S1 Se3 Zn4 (P3m1) (ε<sub>biax</sub> = -1.5% in the (0001) plane) was studied in PBEsol, where its strain energy equals 4.228 meV atom⁻¹ and its ⟨σ<sub>∥</sub>⟩ (tension positive) equals -2.134 GPa. SnPb4SeTe4 (C2/m) (+1% uniaxial strain along [001]) was studied in MACE-MPA-0 (machine-learned potential), where its strain energy equals 0.365 meV atom⁻¹ and its uniaxial stress (tension positive) equals 0.352 GPa. 3R-MoSSe (ε<sub>biax</sub> = +1.5% in the (0001) plane) was studied in r2SCAN+D3(BJ), where its strain energy equals 6.344 meV atom⁻¹ and its ⟨σ<sub>∥</sub>⟩ (tension positive) equals 3.636 GPa. Within PBEsol, Al1 As4 B1 In2 (Amm2) (ε<sub>biax</sub> = +2.25% in the (001) plane) is found to have a strain energy of 6.745 meV atom⁻¹ and a ⟨σ<sub>∥</sub>⟩ (tension positive) of 2.055 GPa. delafossite copper indium oxide (under +3.6% shear between [11-20] and [1-100]) was studied in PET-MAD-S 1.6 (machine-learned potential), where its strain energy equals 2.682 meV atom⁻¹ and its σ<sub>shear</sub> equals 1.776 GPa. Within SOGGA11, orthorhombic zinc germanium nitride (ε<sub>biax</sub> = +0.75% in the (001) plane) is found to have a strain energy of 1.293 meV atom⁻¹ and a ⟨σ<sub>∥</sub>⟩ (tension positive) of 2.798 GPa. Ni4N (Pm-3m) (+2.4% biaxial strain in the (001) plane, other dimensions held) was studied in CHGNet 0.3.0 (machine-learned potential), where its strain energy equals 15.82 meV atom⁻¹ and its ⟨σ<sub>∥</sub>⟩ (tension positive) equals 9.685 GPa. Within LDA, zinc-blende CdTe (F-43m) (+3% uniaxial strain along [001]) is found to have a strain energy of 2.299 meV atom⁻¹ and a uniaxial stress (tension positive) of 0.772 GPa. Within r2SCAN, B1 Ga3 P4 (R3m) (+1% uniaxial deformation along [0001]) is found to have a strain energy of 1.191 meV atom⁻¹ and a uniaxial stress (tension positive) of 2.106 GPa. Al2 As4 Ga5 Sb3 (R3m) (ε<sub>biax</sub> = -1% in the (10-10) plane) was studied in r2SCAN, where its strain energy equals 2.112 meV atom⁻¹ and its ⟨σ<sub>∥</sub>⟩ (tension positive) equals -1.368 GPa. Within r2SCAN, BN (F-43m) (+2% uniaxial strain along [001], other dimensions held) is found to have a strain energy of 5.956 meV atom⁻¹ and a uniaxial stress (tension positive) of 16.11 GPa. Within rev-vdW-DF2, Hf1 S4 Zr1 (C2/m) (-4.5% [010] uniaxial strain, lateral dimensions fixed) is found to have a strain energy of 21.70 meV atom⁻¹ and a uniaxial stress (tension positive) of -6.958 GPa.